rev-vdW-DF2 gives a neutral Ga vacancy (site 2 of 2) in Sc3Ga2AlN6 [Cm] (36-atom cell) (remark: doubtful) a net spin magnetic moment per cell of 1.019 Bohr magnetons.
r²SCANh gives a neutral vacant P site (Va(P)) in ordered InP₀.₅As₀.₅ [R3m] (calculated in a cell of 28 atoms) (remark: doubtful) a net spin magnetic moment per cell of 1 Bohr magnetons.
DFT-PBE predicts that S-site Sb (Sb(S)) in a sheet of MoS₂ (doped with 12.5% antimony) has a net spin magnetic moment per cell of 1 Bohr magnetons and a maximum local spin moment of 0.172 Bohr magnetons.
DFT-PBE predicts that Nb-site Mo (Mo(Nb)) in ordered LiTa₀.₅Nb₀.₅O₃ [R3] (on 1 of 4 sublattice sites) has a net spin magnetic moment per cell of 1 Bohr magnetons.
DFT-PBE gives As substituting for Se in 2H-WSe2 [P63/mmc] (under +4.5% of biaxial strain in the (0001) plane, 1 in 16) (remark: doubtful) a net spin magnetic moment per cell of 0.000 Bohr magnetons and a maximum local spin moment of 0.000 Bohr magnetons.
DFT-PBE gives Zn-site Li (Li(Zn)) in ZnIn₂S₄ [I4₁/amd] (on 1 of 4 sublattice sites) (remark: doubtful: the moment doesn't fit the electron count, so bands are partly filled on this k-mesh) a net spin magnetic moment per cell of 0.875 Bohr magnetons and a maximum local spin moment of 0.067 Bohr magnetons.
DFT-r2SCAN gives a neutral H interstitial (Hᵢ) in ordered AlP₀.₅As₀.₅ [Pmn2₁] (calculated in a cell of 32 atoms) (remark: doubtful) a net spin magnetic moment per cell of 0.111 Bohr magnetons and a maximum local spin moment of 0.004 Bohr magnetons.
B3LYP predicts that N substituting for O (next to 1 Cd and 3 Zn) in CdZnO2 [P3m1] (25% N) (remark: doubtful) has a net spin magnetic moment per cell of 0.360 Bohr magnetons and a maximum local spin moment of 0.201 Bohr magnetons.
DFT-PBEsol predicts that F substituting for O in monoclinic NaOH [P21/m] (1 in 8) (remark: doubtful) has a net spin magnetic moment per cell of 0.125 Bohr magnetons and a maximum local spin moment of 0.009 Bohr magnetons.
DFT (LDA) predicts that Al-site Fe (Fe(Al)) in ordered Al₀.₅Ga₀.₅P [P4̄m2] (doped with 10% iron) (remark: doubtful: the moment doesn't fit the electron count, so bands are partly filled on this k-mesh) has a net spin magnetic moment per cell of 3.832 Bohr magnetons and a maximum local spin moment of 2.514 Bohr magnetons.
DFT-PBEsol predicts that Ga-site Ge (Ge(Ga)) (site 1 of 2) in defect chalcopyrite CdGa₂Se₄ (on 1 of 10 sublattice sites) has a net spin magnetic moment per cell of 0.926 Bohr magnetons and a maximum local spin moment of 0.115 Bohr magnetons.
DFT-PBE gives a neutral vacant In site (Va(In)) (site 3 of 3) in ScIn₃Al₂N₆ [P3m1] (calculated in a cell of 36 atoms) a net spin magnetic moment per cell of 3 Bohr magnetons and a maximum local spin moment of 0.830 Bohr magnetons.
DFT-r2SCAN predicts that Cd substituting for Al (site 2 of 2) in ScInAl4N6 [Cm] (25% Cd) has a net spin magnetic moment per cell of 1 Bohr magnetons and a maximum local spin moment of 0.207 Bohr magnetons.
DFT (LDA) gives a neutral vacant Zr site (Va(Zr)) in ZrO₂ [Ccce] (biaxial ε_∥ = +2% on (110), 24 atoms/cell) a net spin magnetic moment per cell of 4 Bohr magnetons and a maximum local spin moment of 0.509 Bohr magnetons.
DFT-PBEsol predicts that a neutral N vacancy (site 1 of 6) in YGaAl4N6 [Cm] (36-atom cell) has a net spin magnetic moment per cell of 1 Bohr magnetons and a maximum local spin moment of 0.168 Bohr magnetons.
DFT (LDA) gives a neutral Mg vacancy in MgCd2PAs [P3m1] (30-atom cell) a net spin magnetic moment per cell of 0.000 Bohr magnetons and a maximum local spin moment of 0.000 Bohr magnetons.